Simulation summary

LAK with a full core hole on r2SCAN geometries gives an O atom (neighbours Zn at 1.87 Å (which has 4 O), In at 2.06 Å (5 O), In at 2.13 Å (6 O)) in low-density a-InGaZnO₄ model with ρ = 5.53 g·cm⁻³ (non-defective cell, melt-quench realization 2, spectrum broadened by 1 eV, photon energies calibrated using the experimental ZnO peak) (remark: such values missed their lab check; a learned potential made the glass) a rising-edge energy at 0.25 Mb in the O K-edge absorption spectrum of 531.57 eV, an intensity-weighted mean energy of the O K-edge absorption (528–548 eV) of 538.22 eV, an energy position of peak 1 of 2 in the O K-edge X-ray absorption near-edge structure of 533.0 eV and a hν at the 2nd of 2 O K-edge absorption maxima of 537.3 eV.